crystal	symmetry	functional	result
CoTiRuO6	P-31c	r²SCAN+U	occupation n_2p per O atom 4.8; occupied O 2p band center relative to the Fermi level -3.42 eV
RbLi2Mg2F7	I4/mmm	r²SCAN	occupation n_4p per Rb atom 6.0; occupied Rb 4p band centre relative to the VBM -6.63 eV; occupation n_2p per F atom 5.8; occupied F 2p band centre relative to the VBM -1.43 eV
PbReO4F	C2/m	r²SCAN+rVV10	occupation n_6s per Pb atom 1.9; occupied Pb 6s band centre relative to the VBM -4.38 eV; occupation n_6p per Pb atom 0.7; occupied Pb 6p band centre relative to the VBM -3.51 eV; occupation n_5d per Re atom 3.9; occupied Re 5d band centre relative to the VBM -4.91 eV
Bi2MgCrO6	P-1	r²SCAN+U	occupation n_6s per Bi atom 1.8; occupied Bi 6s band center relative to the Fermi level -9.15 eV; occupation n_6p per Bi atom 1.3; occupied Bi 6p band center relative to the Fermi level -4.51 eV; occupation n_3d per Cr atom 3.9; occupied Cr 3d band center relative to the Fermi level -3.44 eV
Sc8Ni2Al	C2/m	r²SCAN	occupation n_3d per Sc atom 1.9; occupied Sc 3d band center relative to the Fermi level -1.33 eV; occupation n_3d per Ni atom 8.8; occupied Ni 3d band center relative to the Fermi level -2.40 eV; occupation n_3p per Al atom 2.7; occupied Al 3p band center relative to the Fermi level -1.97 eV
Cs3Tm2BiSe6	C2/m	r²SCAN+rVV10	occupation n_5p per Cs atom 6.0; occupied Cs 5p band centre relative to the VBM -8.34 eV; occupation n_5d per Tm atom 1.8; occupation n_6s per Bi atom 2.0; occupied Bi 6s band centre relative to the VBM -9.68 eV; occupation n_6p per Bi atom 2.2
CrSnSbO6	P4_2nm	r²SCAN+U	occupation n_5s per Sb atom 0.7; occupied Sb 5s band centre relative to the VBM -8.84 eV; occupation n_5p per Sb atom 1.1; occupied Sb 5p band centre relative to the VBM -5.41 eV; occupation n_2p per O atom 5.0; occupied O 2p band centre relative to the VBM -3.30 eV
La6Ga11TaO28	C2	r²SCAN	occupation n_5d per La atom 1.1; occupied La 5d band centre relative to the VBM -2.26 eV; occupation n_4f per La atom 0.2; occupied La 4f band centre relative to the VBM -1.45 eV; occupation n_4s per Ga atom 0.5; occupied Ga 4s band centre relative to the VBM -5.08 eV
Pd2Pt9Cu	P4/mmm	r²SCAN	occupation n_4d per Pd atom 9.2; occupied Pd 4d band center relative to the Fermi level -2.81 eV; occupation n_5d per Pt atom 8.9; occupied Pt 5d band center relative to the Fermi level -3.33 eV; occupation n_3d per Cu atom 9.7; occupied Cu 3d band center relative to the Fermi level -2.16 eV
HoNi2B2	C2/c	r²SCAN	occupation n_5d per Ho atom 2.1; occupied Ho 5d band center relative to the Fermi level -3.22 eV; occupation n_3d per Ni atom 8.7; occupied Ni 3d band center relative to the Fermi level -2.76 eV; occupation n_2p per B atom 2.7; occupied B 2p band center relative to the Fermi level -4.19 eV
ScCo5Zn7	Imm2	r²SCAN	occupation n_3d per Sc atom 2.1; occupied Sc 3d band center relative to the Fermi level -2.15 eV; occupation n_3d per Co atom 7.9; occupied Co 3d band center relative to the Fermi level -2.48 eV; occupation n_3d per Zn atom 10; occupied Zn 3d band center relative to the Fermi level -7.52 eV
AgCu2PdCl8	P2/m	r²SCAN+U+rVV10	occupation n_4d per Ag atom 9.5; occupied Ag 4d band centre relative to the VBM -3.77 eV; occupation n_3d per Cu atom 9.4; occupied Cu 3d band centre relative to the VBM -3.89 eV; occupation n_4d per Pd atom 8.7; occupied Pd 4d band centre relative to the VBM -2.02 eV
VRuAg2	P4/nmm	r²SCAN	occupation n_3d per V atom 3.9; occupied V 3d band center relative to the Fermi level -2.53 eV; occupation n_4d per Ru atom 7.4; occupied Ru 4d band center relative to the Fermi level -2.82 eV; occupation n_4d per Ag atom 9.9; occupied Ag 4d band center relative to the Fermi level -4.66 eV
CsNaAc2O4	Cmcm	r²SCAN	occupation n_5p per Cs atom 5.9; occupied Cs 5p band centre relative to the VBM -7.92 eV; occupation n_6d per Ac atom 1.2; occupied Ac 6d band centre relative to the VBM -1.53 eV; occupation n_5f per Ac atom 0.4; occupied Ac 5f band centre relative to the VBM -1.03 eV
Sc2ZrCo9	R-3m	r²SCAN	occupation n_3d per Sc atom 2.0; occupied Sc 3d band center relative to the Fermi level -2.31 eV; occupation n_4d per Zr atom 3.1; occupied Zr 4d band center relative to the Fermi level -2.64 eV; occupation n_3d per Co atom 7.8; occupied Co 3d band center relative to the Fermi level -2.75 eV
Cu2InSeS2	Cc	r²SCAN	occupation n_3d per Cu atom 9.6; occupied Cu 3d band center relative to the Fermi level -2.16 eV; occupation n_5s per In atom 1.0; occupied In 5s band center relative to the Fermi level -6.58 eV; occupation n_5p per In atom 1.6; occupation n_4p per Se atom 4.6